C_O defect near the interface between amorphous HfO₂ and the amorphous In₃GaZn₂O₈ beneath it, 2.5 angstroms inside the In₃GaZn₂O₈ (amorphous) from interface 1 / DFT-HSE06 (remark: one site in one model; a metastable level; the glass itself may hold the carrier; includes a wider rearrangement of the stack; its depth differs with its charge; this method missed its lab check) / transition level above valence band of amorphous In3GaZn2O8 (+3/+2): 1.90 eV
interstitial O near the interface of amorphous Al2O3 on amorphous In3GaZn2O8, 7.3 Å into the amorphous In3GaZn2O8 from interface 2, bonded to 1 In + 1 O + 1 Zn at charge +2, bonded to 2 In + 2 Zn at charge -2 / HISS (remark: one site in one model; a metastable level in HSE06; not converged with the cell's size; the same calculation in HSE06 missed its lab check) / transition level above valence band of amorphous In3GaZn2O8 (+2/+1): 1.44 eV